formula; space group; case; theory; remark; result
hexagonal SiC; P6_3mc; Sc_Si at the Si core of the basal-plane 90° Shockley partial dislocation, 4H polytype, Burgers vector 1/3⟨1-100⟩, line along ⟨11-20⟩, glide plane (0001), core structure: glide set, with the single-period reconstruction, one defect per 12.3 Å of line; dielectric-dependent r2SCAN hybrid on r2SCAN geometries; "the same calculation in r2SCAN missed its lab check in Si; the clean core has a lower form, which was corrected for"; binding energy to the dislocation (positive = attractive) for a mid-gap Fermi level, charge state 0 at the core and -1 in the bulk 1.35 eV
cubic gallium arsenide GaAs; F-43m; interstitial Zn at the Ga-core 90° Lomer dislocation, Burgers vector 1/2⟨110⟩, line along ⟨110⟩, glide plane (001), core structure: 5/7 ring, one defect per 16.0 Å of line; HSE06 on r2SCAN geometries; "the same calculation in r2SCAN missed its lab check in Si; may be much too strong, as the cell's other dislocations add to the shear; includes the potential of a charged line, which depends on the cell; the crystal between the cell's cores is strongly sheared"; "binding energy to the dislocation (positive = attractive) at a Fermi level 0.28 eV above the VBM 1.44 eV; binding energy to the dislocation (positive = attractive) at a Fermi level 0.69 eV above the VBM 1.53 eV"
cubic Si; Fd-3m; interstitial He at the perfect 60° dislocation, Burgers vector 1/2⟨110⟩, line along ⟨110⟩, glide plane (111), core structure: glide set, with a 5/7 ring and its core atoms paired along the line, one defect per 15.4 Å of line; dielectric-dependent r2SCAN hybrid on r2SCAN geometries; the same calculation in r2SCAN missed its lab check; binding energy to the dislocation in charge state 0 (positive = attractive) 0.80 eV
cubic gallium antimonide GaSb; F-43m; interstitial H at the core of the 90° Shockley partial dislocation with Ga core atoms, Burgers vector 1/6⟨112⟩, line along ⟨110⟩, glide plane (111), core structure: glide set, with the double-period reconstruction, one defect per 17.3 Å of line; dielectric-dependent r2SCAN hybrid on r2SCAN geometries; "the same calculation in r2SCAN missed its lab check in Si; includes the potential of a charged line, which depends on the cell; an electronic state is unsure"; binding energy to the dislocation in charge state +1 (positive = attractive) 1.32 eV
hexagonal gallium nitride GaN; P6_3mc; Ga-site Li at a c-type TSD, pure screw, b = [0001] along its own line, minimum-energy core found, single defect in a cell 10.4 Å long along the line; HSE06 on r2SCAN geometries; the same calculation in r2SCAN missed its lab check in Si; "binding energy to the dislocation (positive = attractive) at a Fermi level 1.36 eV above the VBM 4.45 eV; binding energy to the dislocation (positive = attractive) at a Fermi level 3.07 eV above the VBM 1.51 eV"
cubic Al; Fm-3m; substitutional V (Al site) at the 1/2⟨110⟩ dislocation of 60° character, slip vector 1/2⟨110⟩ on (111), line sense along ⟨110⟩, one defect per 8.5 Å of dislocation length; r2SCAN on PBEsol geometries; this method missed its lab check; binding energy to the dislocation (positive = attractive) 0.02 eV
AlAs; F-43m; Zn on Al's site at the As core of the 30° Shockley partial, Burgers vector 1/6⟨112⟩, line along ⟨110⟩, glide plane (111), core structure: glide set, with its core atoms paired along the line, one defect per 16.1 Å of line; HSE06 on r2SCAN geometries; "the same calculation in r2SCAN missed its lab check in Si; includes the potential of a charged line, which depends on the cell"; "binding energy to the dislocation (positive = attractive) at a Fermi level 0.68 eV above the VBM 0.41 eV; binding energy to the dislocation (positive = attractive) at a Fermi level 1.34 eV above the VBM 0.41 eV"
cubic indium phosphide InP; F-43m; substitutional In on the P site at the In-core 30° Shockley partial, Burgers vector 1/6⟨112⟩, line along ⟨110⟩, glide plane (111), core structure: glide set, with its core atoms paired along the line, one defect per 16.7 Å of line; dielectric-dependent r2SCAN hybrid on r2SCAN geometries; the same calculation in r2SCAN missed its lab check in Si; binding energy to the dislocation in charge state 0 (positive = attractive) 1.21 eV
cubic aluminum antimonide AlSb; F-43m; Si_Sb at the Sb core of the 30° Shockley partial dislocation, Burgers vector 1/6⟨112⟩, line along ⟨110⟩, glide plane (111), core structure: glide set, with its core atoms paired along the line, one defect per 17.5 Å of line; HSE06 on r2SCAN geometries; "the same calculation in r2SCAN missed its lab check in Si; includes the potential of a charged line, which depends on the cell"; binding energy to the dislocation in charge state -1 (positive = attractive) 0.40 eV